| Compound | System | Theory | Remark | Doublet energy relative to the sextet without ZPE or thermal corrections [eV] |
|---|---|---|---|---|
| gaseous Mo(CO)2⁺ | sextet, cation of: dicarbonylmolybdenum | PBE0-D3(BJ)//ωB97X-D3(BJ) | the doublet is spin-contaminated, so the true gap may differ much | 0.53 |
| gaseous MoMe(CO) | name: carbonyl(methyl)molybdenum | PBE0-D3(BJ)//ωB97X-D3(BJ) | the doublet is spin-contaminated, so the true gap may differ much | 0.60 |
| gaseous MoCl(NCMe) | name: (acetonitrile)chloromolybdenum | ωB97M-V//ωB97X-D3(BJ) | the doublet is spin-contaminated, so the true gap may differ much; a ground state's spin is unsure | 0.51 |